formula, space group, system, method, result
Sc₂Ni₂Sn (110) surface, "P4/mbm, tetragonal", a half layer of Sn termination above Sc, r2SCAN, work function 4.14 eV
Ca6AgAu2, Immm, "neutral Ag vacancy, site 2a at 0 0 0, Ag-rich", r2SCAN, energy of formation 0.78 eV